[GGA-PBE] bcc Fe (space group Im-3m), (001) surface, 4.3 Å film: surface formation energy = 2.46 J/m^2; vs experiment: Fe (δ, Im-3m): mean surface energy = 2.22 J/m² (high temperature, near melting point)
[DFT-LDA] trigonal tellurium (space group P3_121), (0001) face, 9.9-Å-thick slab: surface formation energy = 0.55 J/m^2
[r2SCAN meta-GGA] zinc-blende ZnS (space group F-43m), (110) surface, 11.6 Å film: surface formation energy = 0.55 J/m^2
[GGA-PBEsol] BaAl4 (space group I4/mmm), (100) surface, 13.7 Å film (remark: doubtful: it includes the strain energy of another functional's geometry): surface formation energy = 0.90 J/m^2
[GGA-PBEsol] CoRh (space group P-6m2), (11-20) face, 5.2-Å-thick slab: surface formation energy = 2.76 J/m^2
[r2SCAN meta-GGA] GdScSi2 (space group Amm2), (010) surface, 8.3 Å film (remark: doubtful: it includes the strain energy of another functional's geometry): surface formation energy = 1.65 J/m^2
[PET-OMAD-S+D3(BJ) (machine-learned potential)] Zn3MgS2Se2 (space group P3m1), (11-20) face, 4.0-Å-thick slab: surface formation energy = 0.58 J/m^2
[GGA-PBE] AlGaBAs3 (space group P3m1), (11-20) face, 9.6-Å-thick slab: surface formation energy = 0.44 J/m^2
[MACE-MPA-0 (machine-learned potential)] BiNaSe2 (space group Fd-3m), (001) face, 15.1-Å-thick slab: surface formation energy = 0.22 J/m^2
[revPBE+D3(BJ)] CuCaP (space group P6_3/mmc), (11-20) face, 6.1-Å-thick slab: surface formation energy = 1.85 J/m^2
[GGA-PBEsol] ordered Ta0.5Nb0.5Sb (space group Imm2), (010) face, 11.1-Å-thick slab: surface formation energy = 1.94 J/m^2
[GGA-PBEsol] SnGe2SeTe2 (space group P3m1), (11-20) face, 4.2-Å-thick slab (remark: doubtful: it includes the strain energy of another functional's geometry): surface formation energy = 0.31 J/m^2
[EAM (force field)] AlCu2Co2 (space group I4/mmm), (001) face, 14.6-Å-thick slab: surface formation energy = 1.57 J/m^2
[GGA-PBE] Pb3C2Ge (space group P3m1), (11-20) face, 4.0-Å-thick slab: surface formation energy = 0.47 J/m^2
[PET-MAD-S 1.6 (machine-learned potential)] VZrP (space group Pnma), (100) face, 9.8-Å-thick slab: surface formation energy = 2.48 J/m^2
[AM05] thortveitite-type scandium pyrosilicate, (110) face, 5.0-Å-thick slab (remark: doubtful: it includes the strain energy of another functional's geometry): surface formation energy = 1.04 J/m^2
[PET-OMat-S (machine-learned potential)] B2 cobalt monoaluminide (space group Pm-3m), (110) face, 16.2-Å-thick slab: surface formation energy = 2.08 J/m^2
[r2SCAN+rVV10] titanium(IV) oxide (TiO2) (space group P3_221), (10-11) face, 3.9-Å-thick slab (remark: doubtful: it includes the strain energy of another functional's geometry): surface formation energy = 0.63 J/m^2; vs experiment: TiO2 (rutile, P42/mnm): mean surface energy = 2.2 J/m² (surface enthalpy)
[GGA-PBEsol] AlGaO3 (space group Cc), (010) face, 8.4-Å-thick slab: surface formation energy = 1.09 J/m^2
[GGA-PBE] Hf2CSi (space group Pmn2_1), (100) face, 8.0-Å-thick slab (remark: doubtful: it includes the strain energy of another functional's geometry): surface formation energy = 2.00 J/m^2
[r2SCAN meta-GGA] ordered AlP0.4As0.6 (space group I-4m2), (100) face, 5.9-Å-thick slab: surface formation energy = 0.99 J/m^2
[GGA-PBEsol] ordered K0.8Na0.2Cl (space group Immm), (010) face, 12.3-Å-thick slab: surface formation energy = 0.12 J/m^2
[r2SCAN+rVV10] MoW2Ta2 (space group Cm), (010) face, 6.7-Å-thick slab (remark: doubtful: it includes the strain energy of another functional's geometry): surface formation energy = 3.52 J/m^2
[PET-OMat-S (machine-learned potential)] Cr7W6 (space group R-3m), (10-11) face, 4.1-Å-thick slab: surface formation energy = 3.33 J/m^2